Simulation summary

[HSE06 on r2SCAN geometries] hexagonal gallium(III) nitride (P6_3mc, #186), Cr substituting for Ga at an undissociated basal screw dislocation, Burgers vector 1/3⟨11-20⟩, line along ⟨11-20⟩, core structure: shuffle set, in the middle of a six-membered ring, one defect per 12.7 Å of line (remark: the same calculation in r2SCAN missed its lab check in Si): segregation energy to the dislocation with E_F at VBM + 0.16 eV, sign chosen so that positive means attraction = 0.31 eV, segregation energy to the dislocation with E_F at VBM + 2.98 eV, sign chosen so that positive means attraction = 1.57 eV
[HSE06 on r2SCAN geometries] cubic silicon (Fd-3m, #227), perfect 60° dislocation with an interstitial V at its core,, Burgers vector 1/2⟨110⟩, line along ⟨110⟩, glide plane (111), core structure: glide set, with a 5/7 ring and its core atoms paired along the line, one defect per 15.4 Å of line (remark: the same calculation in r2SCAN missed its lab check): segregation energy to the dislocation with E_F at VBM + 0.23 eV, sign chosen so that positive means attraction = 0.31 eV, segregation energy to the dislocation with E_F at VBM + 0.73 eV, sign chosen so that positive means attraction = 0.32 eV
[HSE06 on r2SCAN geometries] hexagonal silicon carbide (P6_3mc, #186), Al_i at the C-terminated core of the 90° Shockley partial of a basal-plane dislocation, 4H polytype, Burgers vector 1/3⟨1-100⟩, line along ⟨11-20⟩, glide plane (0001), core structure: glide set, with the double-period reconstruction, one defect per 12.3 Å of line (remark: the same calculation in r2SCAN missed its lab check in Si): segregation energy to the dislocation with E_F at VBM + 0.49 eV, sign chosen so that positive means attraction = 1.76 eV, segregation energy to the dislocation with E_F at VBM + 2.91 eV, sign chosen so that positive means attraction = 6.99 eV
[dielectric-dependent r2SCAN hybrid on r2SCAN geometries] cubic carbon (Fd-3m, #227), carbon vacancy at the Frank partial dislocation bounding an extrinsic stacking fault, Burgers vector 1/3⟨111⟩, line along ⟨110⟩, fault plane (111), core structure: 5/7 ring, with every atom fourfold, one defect per 10.1 Å of line (remark: the same calculation in r2SCAN missed its lab check in Si): defect–dislocation binding energy at midgap E_F, q = 0 at the core and q = -1 in the bulk, positive for attraction = 6.32 eV
[dielectric-dependent r2SCAN hybrid on r2SCAN geometries] cubic gallium(III) phosphide (F-43m, #216), substitutional As on the Ga site at the P-core 90° Shockley partial, Burgers vector 1/6⟨112⟩, line along ⟨110⟩, glide plane (111), core structure: glide set, with the double-period reconstruction, one defect per 15.4 Å of line (remark: the same calculation in r2SCAN missed its lab check in Si; includes the potential of a charged line, which depends on the cell): defect–dislocation binding energy at midgap E_F, q = -2 at the core and q = +1 in the bulk, positive for attraction = 1.75 eV